Simulation summary

At the AM05 level, Hf4Co2SnSb [P-1, #2] shows a density of states within about 0.4 eV of the Fermi level of 0.770 states/eV per atom.
At the GGA-PBEsol level, P at the N position (P_{N}) (next to 6 Sc) in ZrSc3N4 [Pm-3m, #221] (on 1 of 16 sublattice sites) shows a density of states within about 0.4 eV of the Fermi level of 0.157 states/eV per atom.